Computed values

1. N2 dissociation (N2* → 2 N*) on Rh(111) with 7.9 preadsorbed NH per nm², periodic surface cell of 1.01 square nanometres: harmonic transition-state theory on RPBE//rev-vdW-DF2 (remark: the layer rearranges into a higher form than its reference, and a lower one may exist; the reactant is unbound in this method, so this means little) log10 of the forward rate constant in s⁻¹ (200 °C) -28.5, log10 of the forward rate constant in s⁻¹ (300 °C) -21.4, log10 of the forward rate constant in s⁻¹ (400 °C) -16.5
2. gas-phase reaction GeH3Cl → GeH3 + Cl: a collision-limit estimate on ωB97M(2)//PBE0-D3(BJ) (remark: not checked against measurements) log10 of an upper bound on the high-pressure rate constant in s⁻¹ (200 °C) -27.7, log10 of an upper bound on the high-pressure rate constant in s⁻¹ (300 °C) -19.9, log10 of an upper bound on the high-pressure rate constant in s⁻¹ (400 °C) -14.5
3. gaseous IrH(chd), name: (1,3-cyclohexadiene)hydridoiridium: ωB97M-V without VV10//ωB97X-D3(BJ) (remark: not checked against measurements) mean static electronic polarizability 15.3 Å³
4. heavily iodine-doped ZnO (P63mc, 6.25% of the oxygen replaced, 2.6×10²¹ dopant atoms/cm³), without spin-orbit coupling, periodic arrangement of neutral dopant atoms, undoped bulk r2SCAN cell dimensions: r2SCAN meta-GGA (remark: not checked against measurements; the Fermi level is uncertain) Fermi level above the conduction band edge 1.632 eV
5. amorphous InGaZnO4 (cooled at 270 K/ps), Zn atom (bonded to 4 O; 3.94 Å from the defect) at an O vacancy (charge 0; the missing O was bonded to 1 In, 2 Ga and 1 Zn; nearest metals In at 1.2 Å, Ga at 1.7 Å, Ga at 2.3 Å, Zn at 2.6 Å and In at 3.6 Å): r2SCAN meta-GGA (remark: such values missed their lab check; a learned potential made the glass) quadrupole coupling C_Q of ⁶⁷Zn -21.2 MHz, field-gradient asymmetry η 0.78
6. α-Al2O3 (R-3c), interstitial Ag: r2SCAN meta-GGA (remark: the guest may have taken a host atom's site) Bader charge of the Ag atom (defect charge +4) 1.41 e, Bader charge of the Ag atom (defect charge +3) 1.26 e, Bader charge of the Ag atom (defect charge +2) 1.01 e, Bader charge of the Ag atom (defect charge +1) 0.62 e
7. one Ga interstitial in FSG (SiOF) with 7% F, averaged over cells with only the lowest-energy site of each counted: DD-PBE0 on r2SCAN geometries (remark: not checked against measurements; the glass is a bond-switching model) transition level above valence band (+3/+1) 2.77 eV, transition level above valence band (+1/0) 7.81 eV
8. Pt (Fm-3m), in shear on (111) along [-1-12], other stresses relaxed: r2SCAN meta-GGA (remark: a lower, probably false magnetic state was set aside) distance between the Pt-Pt neighbours that the load stretches most (at 0% shear strain) 2.786 Å, distance between the Pt-Pt neighbours that the load stretches most (at 1.4% shear strain) 2.796 Å, distance between the Pt-Pt neighbours that the load stretches most (at 3.5% shear strain) 2.816 Å